Computed values

| Compound | Symmetry | Case | Theory | Remark | Surface energy per unit area [J/m²] |
|---|---|---|---|---|---|
| AlFe<sub>4</sub>Ge | C2/m | (20-1)-oriented surface | r2SCAN meta-GGA | - | 1.83 |
| Ni7Pt3 | Pmm2 | (001) surface | r2SCAN meta-GGA | - | 2.08 |
| (21-30)-oriented MgCsBr3 surface | No. 194 | - | r²SCAN+rVV10 | - | 0.24 |
| Nb<sub>2</sub>O<sub>3</sub> | C2/c | (201)-oriented surface | r2SCAN meta-GGA | - | 1.69 |
| FeMgCaNaSi<sub>4</sub>O<sub>12</sub> | C2 | (010)-oriented surface | r²SCAN+U | may be polar | 1.33 |
| AgSn2Se3 | C2/m | (11-1) surface | r²SCAN+rVV10 | - | 0.46 |
| AlZn<sub>2</sub>Hf | P4/mmm | (100)-oriented surface | DFT (PBEsol) | - | 2.00 |
| AgY<sub>2</sub>S | Cmcm | (101)-oriented surface | r2SCAN meta-GGA | - | 0.87 |
| AlRe<sub>2</sub> | I4/mmm | (107)-oriented surface | RPBE | - | 2.68 |
| Be<sub>2</sub>MgN<sub>2</sub> | P-3m1 | (10-11)-oriented surface | r2SCAN meta-GGA | - | 1.22 |
| Zn<sub>5</sub>TeSe<sub>4</sub> | I-4m2 | (118)-oriented surface | r2SCAN meta-GGA | - | 0.49 |
| Zn<sub>2</sub>PtTi | Cmcm | (010)-oriented surface | r2SCAN meta-GGA | - | 1.23 |
| Bi2OSe2 | P4/nmm | (001) surface | r²SCAN+rVV10 | - | 0.28 |
| Dy<sub>3</sub>Sb<sub>2</sub>Te | Immm | (105)-oriented surface | r²SCAN+rVV10 | - | 0.87 |
| Ti<sub>3</sub>HfO<sub>8</sub> | P-1 | (-112)-oriented surface | r²SCAN+rVV10 | - | 1.27 |
| In<sub>3</sub>Pd<sub>2</sub>Mg | Fd-3m | (331)-oriented surface | r2SCAN meta-GGA | - | 0.77 |
| monoclinic Mo<sub>3</sub>Gd<sub>2</sub>O<sub>12</sub> | - | (11-1)-oriented surface | r²SCAN+U+rVV10 | - | 0.69 |
| NiTaCs<sub>2</sub>Te<sub>4</sub> | C2/c | (20-3)-oriented surface | r²SCAN+rVV10 | - | 0.24 |
| ZnGeBiAs | R3m | (10-11)-oriented surface | r²SCAN+rVV10 | perhaps lowered by a distortion | 0.34 |
| Ga<sub>20</sub>La<sub>11</sub>SbO<sub>48</sub> | F222 | (001)-oriented surface | r2SCAN meta-GGA | - | 1.30 |
| Cd<sub>2</sub>Ge<sub>2</sub>AsP<sub>3</sub> | C2 | (10-1)-oriented surface | r²SCAN+rVV10 | - | 0.91 |
| Hf2Fe7 | C2/m | (010) surface | r2SCAN meta-GGA | - | 2.48 |
| Ti<sub>5</sub>Mg<sub>4</sub>SiO<sub>16</sub> | Cm | (001)-oriented surface | r2SCAN meta-GGA | may be polar | 1.04 |
| TiCaTeO<sub>6</sub> | P312 | (0001)-oriented surface, another cut | r2SCAN meta-GGA | may be polar | 2.11 |